Simulation summary

## wurtzite AlN (space group P63mc), Si on Al's site next to interstitial N, charge +1, spin 1/2, about Cs symmetry, nucleus: N with 1 N at 1.35 Å and 3 Al at 1.88 to 1.96 Å, 1.35 Å from the atom with the most spin
r2SCAN on HSE06 geometries results
remark: in a test radical the isotropic part was over 25% off the all-electron value
isotropic ¹⁴N hfcc: 17.4 MHz
¹⁴N anisotropic hyperfine constant b (A∥ = a + 2b): 18.1 MHz

## SiCH3(ads) on Ti5Si3(0001) with Si/Ti termination
r2SCAN+rVV10//rev-vdW-DF2 results
remark: the same calculation in rev-vdW-DF2 missed its lab check; run without spin, with rev-vdW-DF2's change with spin added; the program warned about an electronic state
formation energy taking CH4(g), SiH4(g) and H2(g) as reference states: -0.59 eV